{"formula": "interstitial O near the interface of amorphous HfO2 on amorphous SiO2", "case": "4.0 Å into the amorphous SiO2 from interface 1, bonded to 2 O at charge +2, bonded to 3 Hf at charge -2", "xc": "r2SCAN", "remark": "one site in one model; a metastable level in HSE06; the defect moves or rebonds away from this site; not converged with the cell's size; its depth differs with its charge; the same calculation in HSE06 missed its lab check", "trap energy ET − EV for the -1/-2 transition, with respect to the a-HfO₂ valence band [eV]": 0.47}